When the (001) surface of Cd4Te3O11(TeO3) in P-1 is calculated with DFT (r2SCAN), the VBM depth below vacuum is 6.0 eV.
When a (100) slab of rubidium zinc phosphate in P2<sub>1</sub> is calculated with DFT (r2SCAN), the VBM depth below vacuum is 5.5 eV.
When a (01-12) slab of delafossite copper(I) gallium oxide is calculated with r²SCAN+rVV10, the VBM depth below vacuum is 4.9 eV.
When a (011) slab of BaS<sub>3</sub>Te in Pnma is calculated with DFT (r2SCAN), the VBM depth below vacuum is 5.1 eV.
When a (001) slab of potassium manganese arsenide KMnAs in P4/nmm is calculated with r²SCAN+rVV10, the VBM depth below vacuum is 1.6 eV.
When a (010) slab of calcium tin oxide CaSn<sub>2</sub>O<sub>3</sub> in Pnma is calculated with DFT (r2SCAN), the VBM depth below vacuum is 3.9 eV.
We ran DFT (r2SCAN) on a (013) slab of indium hafnium oxide In<sub>2</sub>HfO<sub>5</sub> in Pnma and found that its VBM depth below vacuum is 6.8 eV.
When a (102) slab of ordered Mg<sub>0.25</sub>Zn<sub>0.75</sub>Se in I-42m is calculated with r²SCAN+rVV10, the VBM depth below vacuum is 6.1 eV.
We ran DFT (r2SCAN) on a (010) slab of Hg<sub>3</sub>Se<sub>2</sub>Te in Cc and found that its VBM depth below vacuum is 5.3 eV.
We ran DFT (r2SCAN) on a (100) slab of palladium monoselenide in P4<sub>2</sub>/mbc and found that its VBM depth below vacuum is 5.6 eV.
We ran DFT (r2SCAN) on a (110) slab of LaNbO<sub>6</sub>Te in P-1 and found that its VBM depth below vacuum is 6.5 eV.
When a (0001) slab of 2H-molybdenum(IV) selenide is calculated with r²SCAN+rVV10, the VBM depth below vacuum is 5.4 eV.
We ran r²SCAN+rVV10 on the (100) surface of Sn5S6 in C2/m and found that its VBM depth below vacuum is 5.4 eV.
We ran DFT (r2SCAN) on a (10-14) slab of minrecordite (C<sub>2</sub>CaO<sub>6</sub>Zn) and found that its VBM depth below vacuum is 6.5 eV.
When a (0001) slab of thallium lutetium sulfide TlLuS<sub>2</sub> in R-3m is calculated with DFT (r2SCAN), the VBM depth below vacuum is 4.4 eV.
When a (001) slab of lithium niobium oxide Li<sub>6</sub>Nb<sub>2</sub>O<sub>7</sub> in P-1 is calculated with DFT (r2SCAN), the VBM depth below vacuum is 1.6 eV.
When a (111) slab of yttrium scandium oxide YSc<sub>3</sub>O<sub>6</sub> in Ia-3 is calculated with DFT (r2SCAN), the VBM depth below vacuum is 6.1 eV.
We ran DFT (r2SCAN) on the (010) surface of Mg4MnO5 in Immm and found that its VBM depth below vacuum is 3.2 eV.
When a (010) slab of In<sub>2</sub>S<sub>3</sub>Si in P-1 is calculated with r²SCAN+rVV10, the VBM depth below vacuum is 5.0 eV.
When a (111) slab of cubic lutetium sesquioxide is calculated with DFT (r2SCAN), the VBM depth below vacuum is 5.7 eV.
When the (11-20) surface of HgGa4As4Se in R3m is calculated with DFT (r2SCAN), the VBM depth below vacuum is 5.3 eV.
We ran DFT (r2SCAN) on a (201) slab of calcium magnesium telluride Ca<sub>3</sub>MgTe<sub>4</sub> in Cmmm and found that its VBM depth below vacuum is 5.0 eV.
When a (001) slab of CrO<sub>7</sub>P<sub>2</sub> in P2<sub>1</sub> is calculated with r²SCAN+U+rVV10, the VBM depth below vacuum is 8.9 eV.
When the (110) surface of Mg2Te3O8 in C2/c is calculated with DFT (r2SCAN), the VBM depth below vacuum is 6.5 eV.